Simulation summary

Calculations on SnSi₂ in No. 139 with LDA yield a DOS within ~0.2 eV of EF of 0.458 states/eV per atom.

With PBE, we obtain for Ti₆IrAu in No. 200 (uniaxially strained by +3% along [001]) a DOS within ~0.2 eV of EF of 1.240 states/eV per atom.